DFT results

When tetragonal LaI2 [I4/mmm] is calculated with r²SCAN+rVV10, the field gradient Vzz (La) is 5.69 ×10²¹ V/m², the field gradient's asymmetry (La) is 0.00, the quadrupole coupling size (La) is 28.3 MHz, the highest NQR line (La) is 6.07 MHz, the field gradient Vzz (I) is -3.47 ×10²¹ V/m² and the field gradient's asymmetry (I) is 0.00.